Relaxed structures from a DFT study of interstitial O near the interface of SiO2 on Si(110)

They can include metastable forms and reference structures, such as a clean host or a free molecule. Learned potentials proposed many of the starting structures, and made any amorphous part.

A periodic cell (H6O74Si152, charge -2), relaxed in r2SCAN:
232
Lattice="10.8886 0 0 0 11.5491 0 -0.1241 0.8352 31.0585" pbc="T T T"
Si 1.508 4.101 0.52
Si 1.484 0.316 0.606
Si 7.913 2.159 0.631
Si 7.95 6.087 0.627
Si 2.854 6.048 0.685
Si 1.424 7.899 0.665
Si 2.713 9.871 0.699
Si 6.612 0.211 0.836
Si 2.888 2.203 0.761
Si 6.663 4.137 0.845
Si 8.055 9.927 0.803
Si 6.671 8.037 0.851
Si 9.493 2.207 2.431
Si 0.021 4.124 2.425
Si 9.509 6.049 2.44
Si 0.005 0.305 2.489
Si 10.876 7.967 2.546
Si 9.531 9.916 2.613
Si 4.061 6.048 2.7
Si 3.984 9.89 2.687
Si 5.337 0.257 2.767
Si 4.04 2.215 2.781
Si 5.393 4.127 2.78
Si 5.375 8 2.773
Si 1.289 0.294 4.502
Si 8.181 2.208 4.452
Si 1.281 4.139 4.468
Si 8.186 6.055 4.454
Si 1.291 7.977 4.53
Si 6.812 0.283 4.579
Si 2.634 2.219 4.616
Si 6.83 4.134 4.595
Si 2.649 6.056 4.56
Si 6.824 7.983 4.596
Si 2.634 9.909 4.577
Si 8.178 9.913 4.553
Si 9.497 2.213 6.42
Si 10.85 4.143 6.424
Si 9.495 6.068 6.427
Si 5.427 0.294 6.489
Si 10.856 0.292 6.452
Si 4.058 2.221 6.492
Si 5.435 4.142 6.491
Si 4.057 6.061 6.463
Si 5.428 7.987 6.494
Si 10.855 7.987 6.475
Si 4.056 9.915 6.468
Si 9.502 9.915 6.488
Si 1.347 0.296 8.373
Si 6.777 0.294 8.418
Si 2.707 2.223 8.409
Si 8.14 2.22 8.36
Si 1.34 4.146 8.353
Si 6.781 4.147 8.413
Si 2.709 6.07 8.392
Si 8.14 6.075 8.366
Si 1.347 7.994 8.394
Si 6.774 7.996 8.426
Si 2.712 9.919 8.404
Si 8.141 9.918 8.406
Si -0.01 0.297 10.301
Si 5.425 0.298 10.349
Si 4.063 2.225 10.334
Si 9.512 2.221 10.281
Si -0.017 4.154 10.282
Si 5.424 4.153 10.334
Si 4.064 6.079 10.323
Si 9.514 6.083 10.287
Si -0.005 8.004 10.33
Si 4.062 9.923 10.341
Si 9.514 9.922 10.319
Si 5.429 8.003 10.361
Si 2.7 2.226 12.248
Si 8.148 2.22 12.206
Si 1.345 4.162 12.212
Si 6.805 4.16 12.237
Si 2.711 6.091 12.247
Si 8.158 6.092 12.216
Si 1.341 11.846 12.238
Si 1.341 8.01 12.282
Si 6.801 8.024 12.286
Si 2.713 9.93 12.273
Si 8.184 9.928 12.257
Si 6.799 11.832 12.265
Si 4.119 2.211 14.131
Si 9.523 2.212 14.109
Si -0.034 4.157 14.118
Si 4.119 6.121 14.144
Si 9.509 6.106 14.141
Si 5.435 4.159 14.151
Si -0.022 8.026 14.219
Si 5.468 8.044 14.244
Si 4.061 9.934 14.218
Si 9.472 9.927 14.229
Si -0.024 11.833 14.155
Si 5.466 11.839 14.217
Si 1.476 4.145 15.917
Si 2.78 2.199 16.036
Si 8.191 2.205 16.034
Si 6.83 4.143 16.04
Si 2.722 6.111 16.02
Si 8.098 6.124 16.023
Si 2.664 9.925 16.138
Si 6.842 11.794 16.146
Si 1.334 11.89 16.075
Si 1.288 7.995 16.198
Si 6.79 8.111 16.219
Si 8.314 9.952 16.283
Si 0.176 4.237 17.804
Si 9.552 6.009 17.842
Si 9.656 2.386 17.881
Si 4.117 2.228 17.985
Si 5.472 4.138 17.964
Si 4.048 6.01 17.956
Si 5.394 11.809 18.049
Si 5.275 7.994 18.131
Si 0.129 12.022 18.104
Si 10.806 7.946 18.166
Si 3.882 9.996 18.176
Si 9.828 10.065 18.559
O 8.628 2.791 19.123
O 8.628 5.538 19.145
H 3.221 2.301 19.172
O 1.043 4.289 19.218
O 8.314 10.162 19.235
O 6.389 4.158 19.349
O 3.132 5.902 19.32
O 1.196 12.023 19.34
O 2.86 10.215 19.415
O 6.256 11.775 19.465
O 6.107 7.693 19.555
Si 7.97 4.161 19.684
O 10.714 10.129 20.015
Si 1.946 5.227 20.186
Si 1.443 10.558 20.319
Si 7.333 10.878 20.268
Si 0.541 7.88 20.496
O 1.083 6.369 20.9
H 10.09 7.907 21.13
Si 6.131 8.168 21.087
O 1.596 8.969 21.057
O 6.617 9.708 21.142
O 8.234 4.124 21.261
O 8.063 11.873 21.322
O 2.561 4.3 21.352
O 4.663 8.117 21.78
O 1.632 11.381 21.761
O 7.05 7.194 22.033
O 4.966 3.84 22.344
O 3.109 1.927 22.352
Si 3.372 3.516 22.465
Si 8.703 4.57 22.713
Si 7.731 0.767 22.83
O 9.212 6.11 22.824
Si 1.999 0.877 22.898
O 6.668 1.966 22.893
O 9.909 3.65 23.234
Si 8.136 7.247 23.244
Si 6.094 3.369 23.409
Si 4.48 8.258 23.372
O 8.462 8.837 23.448
O 0.739 1.723 23.49
O 9.085 1.158 23.603
O 7.346 4.376 23.606
O 7.028 11.107 23.611
O 3.281 9.228 23.779
H 0.429 9.523 23.825
Si 10.206 2.249 23.979
O 2.938 3.942 23.989
O 4.136 6.794 24.003
O 5.86 8.829 24.03
Si 7.25 9.643 24.2
O 2.603 11.674 24.217
O 0.81 9.723 24.686
Si 2.37 10.159 24.725
O 7.808 6.832 24.81
O 5.343 3.252 24.854
Si 3.863 3.74 25.304
Si 3.576 6.646 25.514
O 10.099 2.518 25.589
O 1.979 6.926 25.595
O 7.598 9.847 25.773
O 10.249 7.123 25.918
O 9.017 4.862 26.132
O 3.923 5.169 26.077
Si 8.772 6.46 26.054
O 3.233 2.626 26.283
O 2.828 9.98 26.283
H 6.68 12.194 26.27
O 4.326 7.779 26.387
Si 9.436 3.427 26.742
Si 0.784 7.03 26.67
Si 6.759 10.822 26.768
O 5.289 10.216 26.942
Si 4.036 9.229 27.045
O 8.107 2.776 27.42
O 8.086 7.024 27.408
O 1.34 1.281 27.577
O 0.877 5.744 27.636
Si 2.623 2.25 27.712
O 1.004 8.275 27.672
O 10.448 3.586 28.005
O 7.451 10.819 28.236
O 9.835 11.994 28.345
O 2.155 3.603 28.48
O 9.67 9.389 28.503
O 3.711 1.463 28.626
Si 0.785 4.46 28.581
O 3.829 8.884 28.623
O 7.353 4.94 28.721
Si 0.512 12.096 28.747
Si 7.427 3.341 28.774
Si 7.39 6.541 28.771
Si 0.35 9.149 28.838
O 5.903 2.827 28.854
O 5.88 7.127 28.868
O 1.091 10.591 28.919
Si 8.908 10.768 28.879
Si 4.734 7.989 29.626
Si 4.777 2.043 29.69
O 8.279 2.9 30.096
O 0.56 4.875 30.133
O 8.274 6.982 30.073
O 0.641 1.31 30.175
O 0.474 8.484 30.307
O 3.745 6.989 30.434
O 8.833 10.864 30.487
O 5.503 0.885 30.555
O 5.493 8.993 30.64
H 3.522 10.707 30.608
O 3.984 3.031 30.697
H 5.576 5.027 30.775

A periodic cell (H6O74Si152, charge -2), relaxed in r2SCAN:
232
Lattice="10.8886 0 0 0 11.5491 0 -0.1241 0.8352 31.0585" pbc="T T T"
Si 1.528 4.133 0.535
Si 1.525 0.362 0.618
Si 7.953 2.2 0.615
Si 7.986 6.125 0.63
Si 2.877 6.082 0.675
Si 1.457 7.942 0.669
Si 2.748 9.912 0.705
Si 6.647 0.256 0.824
Si 2.927 2.246 0.769
Si 6.7 4.176 0.842
Si 8.089 9.972 0.804
Si 6.714 8.077 0.86
Si 9.523 2.23 2.428
Si 0.049 4.145 2.434
Si 9.544 6.073 2.439
Si 0.038 0.33 2.49
Si 0.016 7.992 2.538
Si 9.563 9.943 2.613
Si 4.092 6.069 2.687
Si 4.021 9.919 2.69
Si 5.374 0.285 2.756
Si 4.078 2.242 2.785
Si 5.43 4.151 2.776
Si 5.406 8.023 2.77
Si 8.202 2.207 4.442
Si 8.205 6.055 4.443
Si 1.319 0.298 4.503
Si 1.309 4.14 4.471
Si 2.673 6.056 4.545
Si 1.323 7.982 4.512
Si 8.194 9.912 4.54
Si 6.835 0.287 4.577
Si 2.66 2.22 4.612
Si 6.858 4.134 4.597
Si 6.846 7.983 4.597
Si 2.66 9.912 4.574
Si -0.02 0.261 6.445
Si 9.514 2.185 6.411
Si 10.861 4.112 6.414
Si 9.511 6.041 6.413
Si -0.019 7.955 6.44
Si 5.433 0.258 6.476
Si 4.067 2.189 6.495
Si 5.444 4.102 6.481
Si 4.068 6.025 6.453
Si 5.432 7.948 6.484
Si 4.067 9.886 6.472
Si 9.519 9.887 6.468
Si 8.143 2.152 8.339
Si 1.338 4.081 8.347
Si 8.137 6.006 8.336
Si 1.34 0.231 8.381
Si 6.782 0.234 8.401
Si 2.696 2.153 8.398
Si 6.79 4.078 8.4
Si 2.704 5.996 8.367
Si 1.352 7.928 8.355
Si 6.776 7.929 8.411
Si 2.703 9.855 8.395
Si 8.132 9.851 8.364
Si 4.048 2.127 10.318
Si 9.494 2.134 10.276
Si 5.418 4.039 10.307
Si -0.034 4.053 10.267
Si 4.066 5.967 10.289
Si 9.494 5.988 10.26
Si -0.025 7.904 10.257
Si 5.403 7.901 10.326
Si 4.054 9.835 10.33
Si 9.498 9.826 10.271
Si -0.038 11.748 10.3
Si 5.41 11.754 10.314
Si 2.682 2.073 12.227
Si 8.118 2.104 12.198
Si 1.333 4.02 12.192
Si 6.751 4.031 12.241
Si 2.697 5.935 12.191
Si 8.109 5.958 12.168
Si 1.367 7.872 12.158
Si 8.118 9.799 12.168
Si 1.315 11.716 12.242
Si 6.766 11.724 12.236
Si 6.747 7.889 12.261
Si 2.701 9.811 12.258
Si -0.017 7.855 14.036
Si 9.491 9.736 14.047
Si 4.048 2.007 14.147
Si 9.512 2.077 14.095
Si -0.054 4.018 14.096
Si 5.34 3.965 14.149
Si 4.014 5.946 14.146
Si 9.474 5.95 14.069
Si 5.36 7.864 14.196
Si 4.022 9.803 14.238
Si 5.488 11.665 14.223
Si 10.828 11.679 14.166
Si 7.996 5.827 15.895
Si 2.66 2.045 16.047
Si 6.731 3.879 16.036
Si 1.392 4.021 15.958
Si 2.608 6.01 16.034
Si 8.319 9.488 16.041
Si 8.246 2.023 16.053
Si 6.689 7.794 16.141
Si 1.178 7.947 16.06
Si 7.003 11.563 16.093
Si 2.615 9.82 16.179
Si 1.194 11.715 16.181
Si 10.021 8.131 17.301
Si 9.4 5.877 17.723
Si 4.084 2.092 17.915
Si 0.118 4.146 17.872
Si 5.506 11.768 17.875
Si 9.63 2.222 18.002
Si 5.378 4.042 17.974
Si 3.961 5.954 17.953
Si 5.275 7.875 18.114
Si 4.073 9.954 18.073
Si -0.021 11.68 18.289
Si 9.745 9.648 18.993
O 8.524 2.72 19.141
O 8.49 5.489 19.062
H 3.275 1.992 19.169
O 8.203 10.167 19.196
O 0.933 4.364 19.319
O 3.04 5.968 19.333
O 6.286 4.073 19.375
O 6.205 11.801 19.387
O 1.165 11.681 19.46
O 6.017 7.668 19.607
O 3.49 10.473 19.559
Si 7.876 4.112 19.658
Si 1.778 5.448 20.178
Si 7.23 10.911 20.237
O 10.03 8.883 20.448
Si 2.115 10.736 20.368
O 0.821 6.703 20.562
O 1.642 9.219 20.658
Si 0.471 8.202 21.096
Si 6 8.224 21.111
O 6.525 9.755 21.13
O 8.232 4.15 21.221
O 7.981 11.921 21.265
O 2.346 4.734 21.527
O 4.523 8.274 21.801
O 2.142 11.49 21.801
O 6.869 7.26 22.111
O 4.86 4.122 22.337
O 3.003 2.272 22.364
Si 3.254 3.864 22.518
H 0.32 8.136 22.551
Si 7.612 0.919 22.739
O 6.508 2.096 22.724
Si 8.679 4.665 22.657
O 9.119 6.238 22.711
Si 2.087 1.077 22.946
O 9.935 3.809 23.199
Si 8.038 7.336 23.241
Si 6.012 3.512 23.32
O 0.642 1.706 23.355
Si 4.386 8.428 23.404
O 8.35 8.933 23.405
O 8.951 1.392 23.486
O 7.32 4.447 23.542
O 6.961 11.262 23.571
O 3.159 9.387 23.805
Si 10.164 2.362 23.901
O 4.075 6.951 24.012
O 5.763 9.017 24.037
O 2.878 4.186 24.076
Si 7.181 9.795 24.166
O 2.673 11.924 24.297
H 0.355 9.362 24.678
O 0.77 10.228 24.668
O 5.297 3.358 24.779
O 7.822 6.901 24.809
Si 2.374 10.405 24.795
Si 3.868 3.887 25.335
O 10.1 2.591 25.515
Si 3.585 6.77 25.547
O 1.978 6.997 25.632
O 7.585 9.991 25.721
O 10.275 7.227 25.905
O 9.073 4.942 26.097
O 4.007 5.311 26.109
Si 8.798 6.537 26.054
H 6.689 0.775 26.277
O 3.25 2.756 26.289
O 2.863 10.141 26.322
O 4.329 7.93 26.374
Si 9.462 3.491 26.705
Si 0.787 7.09 26.717
Si 6.782 10.951 26.77
O 5.317 10.34 26.964
Si 4.063 9.361 27.084
O 8.131 2.853 27.381
O 8.116 7.097 27.402
O 1.379 1.362 27.567
Si 2.652 2.339 27.721
O 0.845 5.82 27.684
O 1.028 8.367 27.66
O 10.489 3.625 27.953
O 7.503 10.918 28.213
O 9.88 12.077 28.34
O 2.178 3.692 28.48
O 9.707 9.475 28.483
O 3.751 1.541 28.602
Si 0.785 4.507 28.605
O 3.861 8.97 28.64
O 7.377 5.004 28.669
Si 0.556 12.176 28.749
O 5.936 2.886 28.83
Si 7.457 3.406 28.755
Si 7.407 6.603 28.766
O 5.897 7.193 28.835
Si 0.38 9.233 28.848
O 1.132 10.667 28.904
Si 8.951 10.854 28.879
Si 4.763 8.044 29.633
Si 4.816 2.105 29.686
O 8.317 2.967 30.065
O 8.294 7.031 30.062
O 0.694 1.382 30.171
O 0.546 4.889 30.153
O 0.504 8.549 30.298
O 3.762 7.037 30.409
O 5.541 0.938 30.531
O 8.868 10.928 30.48
O 5.536 9.033 30.64
H 3.556 10.754 30.612
O 4.014 3.088 30.684
H 5.621 5.073 30.762

A periodic cell (H6O74Si152, charge -2), relaxed in r2SCAN:
232
Lattice="10.8886 0 0 0 11.5491 0 -0.1241 0.8352 31.0585" pbc="T T T"
Si 1.502 4.086 0.51
Si 1.489 0.313 0.598
Si 7.922 2.151 0.605
Si 7.954 6.074 0.621
Si 2.9 2.198 0.749
Si 2.85 6.037 0.677
Si 1.429 7.895 0.675
Si 2.717 9.866 0.7
Si 6.619 0.204 0.825
Si 6.667 4.126 0.836
Si 8.062 9.92 0.808
Si 6.68 8.027 0.851
Si 9.495 2.198 2.417
Si 0.026 4.112 2.422
Si 9.514 6.038 2.435
Si 0.011 0.298 2.479
Si -0.01 7.958 2.551
Si 9.536 9.909 2.619
Si 4.063 6.034 2.691
Si 3.991 9.883 2.686
Si 5.345 0.25 2.758
Si 4.045 2.206 2.775
Si 5.4 4.116 2.774
Si 5.379 7.988 2.769
Si 8.185 2.198 4.443
Si 1.293 0.283 4.49
Si 1.285 4.127 4.466
Si 8.19 6.043 4.45
Si 1.298 7.966 4.53
Si 6.815 0.274 4.574
Si 2.638 2.207 4.611
Si 6.834 4.123 4.591
Si 2.655 6.044 4.556
Si 6.826 7.971 4.594
Si 2.639 9.9 4.576
Si 8.18 9.902 4.557
Si 10.861 0.28 6.437
Si 9.501 2.2 6.412
Si 10.854 4.131 6.422
Si 9.499 6.056 6.424
Si 5.429 0.282 6.482
Si 4.06 2.21 6.49
Si 5.438 4.129 6.489
Si 4.059 6.048 6.461
Si 5.43 7.975 6.493
Si 10.86 7.974 6.475
Si 4.057 9.903 6.472
Si 9.508 9.903 6.492
Si 1.346 0.284 8.356
Si 6.781 0.282 8.408
Si 2.707 2.211 8.407
Si 8.146 2.207 8.355
Si 1.339 4.133 8.356
Si 6.785 4.133 8.411
Si 2.71 6.056 8.392
Si 8.143 6.061 8.362
Si 1.349 7.982 8.396
Si 6.777 7.981 8.424
Si 2.713 9.909 8.411
Si 8.143 9.905 8.411
Si -0.005 0.283 10.281
Si 5.425 0.285 10.332
Si 4.065 2.213 10.332
Si 9.513 2.206 10.279
Si -0.016 4.14 10.288
Si 5.428 4.138 10.334
Si 4.068 6.064 10.322
Si 9.513 6.068 10.287
Si -0.003 7.989 10.333
Si 9.517 9.91 10.327
Si 5.431 7.989 10.358
Si 4.065 9.907 10.353
Si 2.7 2.206 12.244
Si 8.151 2.208 12.211
Si 1.353 4.143 12.216
Si 6.796 4.141 12.248
Si 8.152 6.072 12.214
Si 1.343 11.827 12.21
Si 6.79 11.827 12.248
Si 2.72 6.071 12.251
Si 1.354 7.996 12.277
Si 6.793 8.005 12.289
Si 2.721 9.919 12.295
Si 8.169 9.917 12.263
Si 9.548 2.181 14.096
Si -0.021 4.128 14.126
Si 9.526 6.073 14.121
Si 4.069 2.202 14.161
Si 5.43 4.124 14.172
Si 4.112 6.096 14.164
Si -0.019 8.007 14.206
Si 5.444 8.034 14.243
Si 9.53 9.943 14.188
Si 0.05 11.836 14.154
Si 5.427 11.84 14.173
Si 4.027 9.929 14.286
Si 1.451 4.115 15.962
Si 2.675 6.097 16.017
Si 8.121 6.054 15.998
Si 2.69 2.118 16.053
Si 8.293 2.19 16.067
Si 6.845 4.082 16.057
Si 8.195 9.968 16.14
Si 6.835 11.872 16.062
Si 1.289 8.022 16.182
Si 6.812 8.024 16.19
Si 2.592 9.999 16.206
Si 1.137 11.886 16.226
Si 9.531 5.982 17.849
Si 0.175 4.203 17.878
Si 4.033 5.996 17.91
Si 4.096 2.187 17.962
Si 9.683 2.312 18.019
Si 5.438 4.118 17.961
Si 10.659 8.032 18.036
Si 5.438 11.807 17.956
Si 5.332 7.924 18.09
Si 4.042 9.941 18.118
Si 9.43 10.083 18.164
O 8.482 2.884 19.032
O 8.562 5.608 19.149
O 1.343 11.431 19.082
Si 10.627 11.95 19.083
H 3.247 2.207 19.191
O 1.071 4.351 19.28
O 3.16 5.966 19.314
O 6.326 11.708 19.338
O 6.295 4.246 19.378
O 8.275 9.923 19.372
O 6.04 7.615 19.573
Si 7.887 4.225 19.676
O 3.421 10.111 19.659
Si 1.959 5.349 20.192
Si 0.36 7.948 20.289
Si 1.998 10.597 20.304
Si 7.258 10.786 20.279
O 10.277 0.697 20.573
O 1.08 6.567 20.786
O 1.209 9.252 20.753
H 9.957 8.014 21.007
Si 6.028 8.112 21.098
O 6.449 9.668 21.143
O 8.185 4.161 21.247
O 7.82 11.817 21.367
O 2.547 4.54 21.459
O 2.115 11.433 21.686
O 4.564 8.04 21.808
O 6.973 7.168 22.055
O 3.092 2.123 22.4
O 4.966 3.987 22.417
Si 3.365 3.706 22.538
Si 8.716 4.566 22.689
O 9.186 6.126 22.8
Si 7.618 0.775 22.855
Si 2.096 0.95 22.889
O 6.546 1.974 22.933
O 9.955 3.65 23.15
Si 8.087 7.239 23.239
O 0.702 1.603 23.411
Si 4.417 8.248 23.399
O 8.388 8.838 23.43
Si 6.084 3.416 23.451
O 8.995 1.204 23.565
O 7.399 4.34 23.634
O 6.969 11.128 23.711
O 3.196 9.22 23.771
Si 10.191 2.225 23.887
H 0.325 9.759 23.904
O 5.791 8.842 24.034
O 2.93 4.071 24.074
O 4.103 6.792 24.057
Si 7.192 9.637 24.22
O 2.676 11.728 24.21
O 0.79 9.879 24.736
Si 2.372 10.226 24.736
O 7.793 6.825 24.809
O 5.344 3.333 24.905
Si 3.868 3.805 25.373
O 10.107 2.525 25.507
Si 3.564 6.67 25.577
O 1.966 6.934 25.63
O 7.557 9.784 25.798
O 10.239 7.144 25.924
Si 8.769 6.459 26.048
O 9.041 4.865 26.108
O 3.931 5.213 26.183
O 3.232 2.651 26.298
O 2.831 10.027 26.287
H 6.754 12.184 26.281
O 4.318 7.83 26.404
Si 9.451 3.413 26.685
Si 0.764 7.035 26.695
Si 6.771 10.813 26.785
O 5.273 10.277 26.966
Si 4.031 9.277 27.067
O 8.119 2.777 27.38
O 8.078 7.013 27.402
O 1.342 1.278 27.572
Si 2.618 2.253 27.721
O 0.842 5.751 27.662
O 1.009 8.282 27.685
O 10.463 3.555 27.954
O 7.454 10.794 28.256
O 9.835 11.987 28.343
O 2.148 3.605 28.49
O 9.675 9.382 28.512
O 3.706 1.459 28.628
Si 0.765 4.445 28.578
O 3.828 8.913 28.64
Si 7.435 3.33 28.74
O 7.332 4.929 28.696
Si 0.512 12.096 28.744
O 5.916 2.797 28.826
Si 7.377 6.529 28.762
O 5.872 7.13 28.859
Si 0.353 9.151 28.853
O 1.093 10.593 28.927
Si 8.915 10.76 28.89
Si 4.733 7.995 29.626
Si 4.788 2.033 29.681
O 8.286 2.898 30.066
O 0.529 4.841 30.135
O 8.266 6.962 30.063
O 0.644 1.315 30.168
O 0.473 8.483 30.319
O 3.738 6.992 30.424
O 5.509 0.873 30.546
O 8.852 10.862 30.498
O 5.5 8.987 30.643
H 3.527 10.697 30.611
O 4.003 3.028 30.689
H 5.579 5.027 30.767

A periodic cell (H6O74Si152), relaxed in r2SCAN:
232
Lattice="10.8886 0 0 0 11.5491 0 -0.1241 0.8352 31.0585" pbc="T T T"
Si 1.525 4.095 0.532
Si 1.518 0.324 0.61
Si 7.941 2.157 0.608
Si 7.969 6.081 0.632
Si 2.868 6.046 0.669
Si 1.446 7.903 0.654
Si 2.736 9.871 0.697
Si 6.637 0.209 0.814
Si 2.921 2.206 0.764
Si 6.685 4.129 0.837
Si 8.084 9.929 0.795
Si 6.702 8.036 0.856
Si 9.512 2.182 2.423
Si 0.039 4.098 2.432
Si 9.532 6.024 2.438
Si 0.027 0.284 2.486
Si 0.005 7.944 2.532
Si 9.553 9.895 2.608
Si 4.082 6.026 2.684
Si 4.006 9.872 2.684
Si 5.361 0.237 2.751
Si 4.067 2.194 2.783
Si 5.415 4.105 2.772
Si 5.393 7.98 2.769
Si 8.196 2.167 4.442
Si 8.2 6.015 4.445
Si 1.309 0.255 4.501
Si 1.301 4.098 4.468
Si 2.668 6.015 4.545
Si 1.314 7.937 4.507
Si 8.191 9.873 4.539
Si 6.828 0.244 4.568
Si 2.652 2.178 4.612
Si 6.848 4.093 4.589
Si 6.839 7.943 4.591
Si 2.652 9.871 4.572
Si -0.019 0.235 6.449
Si 9.514 2.155 6.411
Si -0.026 4.085 6.418
Si 4.071 5.999 6.449
Si 9.511 6.01 6.412
Si -0.019 7.928 6.441
Si 5.438 0.237 6.476
Si 4.07 2.162 6.49
Si 5.447 4.08 6.483
Si 5.437 7.927 6.484
Si 4.069 9.859 6.466
Si 9.521 9.857 6.465
Si 8.156 2.143 8.349
Si 1.345 4.07 8.35
Si 8.151 5.994 8.347
Si 2.711 2.149 8.405
Si 6.797 4.065 8.402
Si 2.716 5.99 8.375
Si 1.36 7.918 8.353
Si 6.788 7.917 8.41
Si 2.717 9.848 8.401
Si 8.147 9.843 8.37
Si 1.351 11.773 8.381
Si 6.792 11.77 8.4
Si 4.067 2.131 10.327
Si 9.509 2.133 10.286
Si -0.006 4.052 10.286
Si 5.436 4.05 10.322
Si 4.085 5.974 10.295
Si 9.517 5.982 10.269
Si -0.001 7.907 10.27
Si 5.427 7.91 10.334
Si 4.075 9.84 10.335
Si 9.521 9.828 10.272
Si -0.014 11.757 10.313
Si 5.432 11.764 10.326
Si 8.145 2.13 12.22
Si 1.372 4.034 12.211
Si 2.731 5.956 12.209
Si 8.138 5.982 12.185
Si 1.398 7.888 12.168
Si 8.143 9.827 12.17
Si 6.791 11.746 12.25
Si 2.726 2.087 12.26
Si 6.771 4.053 12.258
Si 6.776 7.912 12.264
Si 2.732 9.834 12.276
Si 1.342 11.732 12.257
Si 0.021 7.9 14.042
Si 9.525 9.78 14.043
Si 9.55 2.122 14.109
Si -0.007 4.058 14.114
Si 9.518 5.987 14.074
Si 4.093 2.04 14.193
Si 5.378 4.009 14.183
Si 4.048 5.992 14.164
Si 5.394 7.906 14.2
Si -0.024 11.724 14.189
Si 4.053 9.84 14.257
Si 5.545 11.687 14.261
Si 8.043 5.875 15.905
Si 1.432 4.08 15.978
Si 8.345 9.503 16.036
Si 2.697 2.101 16.089
Si 8.305 2.075 16.078
Si 6.782 3.928 16.062
Si 2.638 6.072 16.058
Si 6.71 7.82 16.15
Si 1.203 8.009 16.077
Si 7.08 11.604 16.142
Si 2.651 9.878 16.209
Si 1.229 11.769 16.21
Si 10.066 8.228 17.354
Si 9.434 5.962 17.742
Si 4.144 2.143 17.941
Si 0.159 4.23 17.895
Si 5.562 11.811 17.909
Si 9.672 2.301 18.033
Si 5.42 4.106 17.999
Si 3.99 6.009 17.978
Si 5.315 7.919 18.145
Si 4.123 10.002 18.099
Si 0.039 11.764 18.348
O 8.542 2.802 19.135
O 8.52 5.568 19.066
Si 9.79 9.731 19.06
H 3.357 2.034 19.204
O 8.243 10.237 19.197
O 0.977 4.428 19.329
O 6.32 4.159 19.395
O 3.075 6.027 19.351
O 6.241 11.849 19.418
O 1.256 11.775 19.468
O 6.053 7.7 19.623
O 3.555 10.536 19.577
Si 7.911 4.194 19.685
Si 1.818 5.503 20.211
Si 7.266 10.951 20.27
Si 2.172 10.79 20.382
O 10.062 8.942 20.491
O 0.853 6.758 20.575
O 1.669 9.27 20.58
Si 6.034 8.25 21.138
Si 0.525 8.262 21.113
O 6.564 9.779 21.132
O 8.289 4.216 21.232
O 8.025 11.95 21.29
O 2.384 4.772 21.542
O 4.553 8.302 21.812
O 2.173 11.501 21.826
O 6.909 7.283 22.122
O 4.886 4.138 22.349
O 3.021 2.293 22.354
Si 3.282 3.882 22.533
H 0.423 8.222 22.57
O 6.543 2.12 22.73
Si 8.714 4.696 22.692
Si 7.642 0.94 22.77
O 9.155 6.269 22.753
Si 2.118 1.101 22.967
O 9.962 3.824 23.22
Si 6.037 3.529 23.337
Si 8.061 7.359 23.273
O 0.67 1.723 23.365
Si 4.402 8.446 23.421
O 8.37 8.955 23.439
O 8.981 1.405 23.514
O 7.344 4.468 23.551
O 6.98 11.279 23.583
O 3.175 9.406 23.814
Si 10.195 2.376 23.921
O 4.087 6.963 24.012
O 5.782 9.033 24.049
O 2.899 4.188 24.088
Si 7.195 9.816 24.194
O 2.708 11.945 24.312
O 0.786 10.271 24.665
O 5.319 3.364 24.791
O 7.822 6.912 24.832
H 0.347 9.424 24.767
Si 2.391 10.425 24.808
Si 3.888 3.89 25.35
O 10.133 2.597 25.534
Si 3.595 6.77 25.547
O 1.987 6.984 25.63
O 7.583 10.016 25.751
O 10.28 7.209 25.918
O 9.063 4.931 26.105
O 4.026 5.316 26.116
Si 8.8 6.527 26.068
H 6.659 0.786 26.32
O 3.264 2.759 26.302
O 2.865 10.144 26.337
O 4.333 7.933 26.375
Si 9.466 3.485 26.714
Si 0.798 7.072 26.717
Si 6.768 10.96 26.804
O 5.312 10.332 27.009
Si 4.057 9.354 27.098
O 8.137 2.831 27.383
O 8.121 7.077 27.422
O 1.377 1.347 27.566
Si 2.653 2.324 27.721
O 0.866 5.808 27.694
O 1.034 8.356 27.655
O 10.481 3.622 27.972
O 7.494 10.92 28.246
O 9.878 12.062 28.35
O 2.177 3.667 28.501
O 9.704 9.458 28.48
O 3.743 1.513 28.605
Si 0.79 4.494 28.608
O 7.375 4.972 28.691
O 3.844 8.937 28.651
Si 0.556 12.157 28.744
O 5.939 2.849 28.841
Si 7.459 3.374 28.754
Si 7.404 6.572 28.772
O 5.893 7.159 28.847
Si 0.377 9.214 28.839
O 1.129 10.648 28.916
Si 8.952 10.836 28.884
Si 4.751 8.008 29.629
Si 4.813 2.067 29.682
O 8.314 2.926 30.071
O 8.286 6.997 30.077
O 0.692 1.36 30.174
O 0.544 4.871 30.161
O 0.495 8.519 30.29
O 3.757 6.996 30.416
O 5.53 0.892 30.531
O 8.882 10.892 30.492
H 3.554 10.708 30.615
O 4.017 3.041 30.699
O 5.518 8.994 30.651
H 5.6 5.03 30.766
